DFT results

According to PBEsol, Rb2MnPbS4 (I-42m) (remark: not the ground state; doubtful: it relaxed to a cell whose proportions differ from the given one's by over 8%) has a magnetic moment per atom of 0.00 μ_B/atom.
According to PET-OMat-S (machine-learned potential), HgI3 (C2, #5) (remark: doubtful: it relaxed to a cell whose proportions differ from the given one's by over 8%) has a volume per atom of 53.2 Å³ per atom.
At the r2SCAN+SOC level, ScGe (P2_1/m, #11) shows an electronic density of states near the Fermi level (within about 0.4 eV) of 0.476 states/eV per atom.
At the LDA level, Ti6In2O (P-3m1, #164) shows a volume per atom of 15.2 Å³ per atom.